We ran GAM on a neutral Ni-on-S antisite (next to 3 Co and 1 Ni) in Co5NiS8 (I-4m2) (28-atom cell) and found that its average DOS within approximately ±0.4 eV of the Fermi level is 0.916 states/eV per atom.
We ran PBEsol on the neutral lithium interstitial (Li_i) in BaZrP2 (R-3m, No. 166) (supercell size: 28 atoms) (remark: doubtful: the average over energy may be far from the value at the Fermi level itself, and can even change the other way) and found that its average DOS within approximately ±0.4 eV of the Fermi level is 0.219 states/eV per atom.
When a palladium substitutional on nickel (Pd_Ni) in LaNiP (P63/mmc, No. 194) (site fraction 1/12) is calculated with GAM, the average DOS within approximately ±0.4 eV of the Fermi level is 0.689 states/eV per atom.
When La substituting for Y in YZnGa2 (P4/mmm) (1 in 8) is calculated with PBEsol, the average DOS within approximately ±0.4 eV of the Fermi level is 0.369 states/eV per atom.